DFT results

1. CrPt3 in P63/mmc: GGA-PBEsol formation energy -0.21 eV/atom
2. Mg3HfTi2Pd6 in Cmmm: r2SCAN-L formation energy -0.60 eV/atom